Simulation summary

Formula  Symmetry  System  Functional  Result
Mg5In (10-10)  R32  7.9 Å film  PBEsol  computed band gap 0.0 eV
ZrNb3C4  R-3m  neutral Zr-on-Nb antisite (site 1 of 2), 32-atom cell, from the pure elements  BEEF-vdW  formation energy -0.6 eV
ordered AlP0.5As0.5  P4/mmm  -  GFN1-xTB (tight binding)  C44 26.54 GPa; VRH Poisson's ratio 0.297; polycrystalline longitudinal sound velocity 6.049 km/s; aggregate shear-wave velocity V_S 3.252 km/s; θ_D from elastic constants 422.5 K
calcium zirconium oxide (CaZrO3)  Cmcm  (010) surface plane, 15.5 Å film  r2SCAN  VBM depth below vacuum 3.1 eV